First-principles data

supported Zn_6 cluster on SiC(0001) (4H polytype, one terminal H on every top Si site), unreacted with the surface by rev-vdW-DF2 (remark: the same calculation in r2SCAN+rVV10 missed its lab check; a larger cell may hold a lower, longer shape) → energy change on going from the flat-lying to the heaped or upright form -0.04 eV
bare Cu2O(111), ordered monolayer of the carboxylic acid C7HF5O2 (R-COOH → RCOO* + H*, R = pentafluorophenyl, H* on a surface anion), 2.15 molecules per nm², 2 per cell by rev-vdW-DF2 (remark: this kind of calculation missed its lab check; a non-stoichiometric surface may be more stable; protons moved, so the layer isn't quite the equation's product; includes a rearrangement of the surface) → ML thickness (top atom of uncoated substrate to top atom of film, leaving out H) 7.1 Å
bond-breaking step CH3OH* → CH3O* + H* on chlorine-precovered iridium (111), 7.8 Cl nm⁻², 1.03 nm² cell by harmonic transition-state theory on RPBE//rev-vdW-DF2 (remark: the layer rearranges into a higher form than its reference, and a lower one may exist; the search may have missed a lower arrangement of the layer) → base-10 logarithm of the per-site reverse rate constant in s⁻¹ at 300 °C and unit coverages 9.3, log10(sr) at 300 °C, with sr the reactive sticking coefficient without blocking by the layer -20.4
AlOF (amorphous), ligand transfer F* + Zn(CH3)2 → CH3* + ZnF(CH3), which hands CH3 to a top Al atom (originally bonded to 4 F and 2 O), 1.39 nm² cell by RPBE//r²SCAN+rVV10 (remark: not checked against measurements; one site of one small amorphous model; the starting site has a lower form) → initial-state adsorption energy E_ads (negative values indicate binding) 0.53 eV, ΔE (separated reactants → separated products) 1.39 eV, energy change from the separated reactants to the products as adsorbed, desorption not included 0.95 eV, desorption energy of the volatile product 0.43 eV
bulk diffusion of Ti in Mo by PBEsol (remark: the same calculation in r2SCAN missed its lab check) → Arrhenius activation energy for diffusion, including any point-defect formation term 4.38 eV
extra C atom at an interstitial site near the amorphous Al2O3/amorphous InGaZn4O7 interface, 0.1 Å into the amorphous Al2O3 from interface 2, bonded to 2 O + 1 Zn at charge +3, bonded to 1 Ga + 1 O + 1 Zn at charge 0 by HSE06 (remark: one site in one model; the glass itself may hold the carrier; includes a wider rearrangement of the stack; the defect moves or rebonds away from this site; this method missed its lab check; includes rebonding) → vertical defect level above the valence band edge of amorphous InGaZn4O7, charge state +3 to +2 2.58 eV, reorganization energy in the final charge state, q = +3 → +2 2.03 eV, ΔQ = (Σ mi ΔR_i²)^½ between charge states +3 and +2 4.3 amu^½ Å
Ge(111), with one H on each top Ge atom, etch step (*Ge)3GeBr + HCl(g) → (*Ge)2GeBrCl + *GeH (HCl breaking the Ge-Ge back bond), 1.25 nm² cell by rev-vdW-DF2//r²SCAN+rVV10 (remark: not checked against measurements) → initial-state adsorption energy E_ads (negative values indicate binding) -0.22 eV, ΔE from the separated reactants to the product 0.57 eV
single F atom on free-standing graphene, divacancy with 4 rim C → N substitutions by rev-vdW-DF2 on r²SCAN+rVV10 geometries (remark: r2SCAN+rVV10 missed the one such barrier measured; partly strain, at r2SCAN+rVV10's lattice constant) → ETS for permeation (relative to the free atom) 0.02 eV, ETS for penetration relative to ½ F2 1.20 eV, ΔETS (permeation, pristine-sheet adatom reference) 1.91 eV